DFT results

With GGA-PBEsol, we obtain for Ag1 Cu1 Zr4 [P4/mmm, #123] a formation energy from the elements of -0.13 eV atom⁻¹.

Calculations on Cu1 Mo2 Rh1 [P4/mmm, #123] with LDA yield a formation energy from the elements of 0.07 eV atom⁻¹.